Calculated properties

RbVN2 in I-42d was studied in MACE-MPA-0 (machine-learned potential), where its energy of formation equals -0.79 eV per atom. Within PET-OMat-S (machine-learned potential), ordered Cs0.2Rb0.8I in R-3m is found to have an energy of formation of -1.62 eV per atom. Within DFT (LDA), ordered MgS0.6Se0.4 in Immm (remark: doubtful: it includes the strain energy of another functional's geometry) is found to have an energy of formation of -1.47 eV per atom. Sc2Au2Zn3 in C2/m was studied in PET-OMAD-S (machine-learned potential), where its energy of formation equals -0.55 eV per atom.